body-centered cubic Li was studied in PET-OMat-S (machine-learned potential), where its Voigt–Reuss–Hill shear modulus equals 3.77 GPa, its Hill Young's modulus E_H equals 10.32 GPa, its second-order elastic constant C11 equals 13.96 GPa, its second-order elastic constant C12 equals 12.72 GPa, its second-order elastic constant C44 equals 9.79 GPa and its VRH Poisson's ratio equals 0.369. In the lab, Li (Im-3m) shows a shear modulus of 4.3 GPa (bcc), a Young's modulus of 11.5 GPa (bcc), a C11 of 13.5 GPa (cubic, single crystal, 298 K, adiabatic), a C12 of 11.44 GPa (bcc, single crystal, 298 K), a C44 of 10.8 GPa (bcc, single crystal, 78 K, adiabatic) and a Poisson's ratio of 0.359 (bcc).

Within SevenNet-l3i5 (machine-learned potential), RhTeZn (space group F-43m) (constrained to the MnRhTe lattice) is found to have a Voigt–Reuss–Hill shear modulus of 22.90 GPa, a Hill Young's modulus E_H of 63.99 GPa, a second-order elastic constant C11 of 127.9 GPa, a second-order elastic constant C12 of 91.45 GPa, a second-order elastic constant C44 of 26.68 GPa and a VRH Poisson's ratio of 0.397.

Within MACE-MPA-0 (machine-learned potential), HgMg3S3Te (space group P3m1) is found to have a Voigt–Reuss–Hill shear modulus of 15.24 GPa, a Hill Young's modulus E_H of 41.22 GPa, a second-order elastic constant C11 of 68.08 GPa, a second-order elastic constant C12 of 37.03 GPa, a second-order elastic constant C13 of 33.50 GPa and a second-order elastic constant C33 of 74.48 GPa.

Au3CsNa2Sb2 (space group R-3m) was studied in DFT-PBEsol, where its Voigt–Reuss–Hill shear modulus equals 14.09 GPa, its Hill Young's modulus E_H equals 35.90 GPa, its second-order elastic constant C11 equals 46.23 GPa, its second-order elastic constant C12 equals 23.58 GPa, its second-order elastic constant C13 equals 19.53 GPa and its second-order elastic constant C33 equals 29.40 GPa.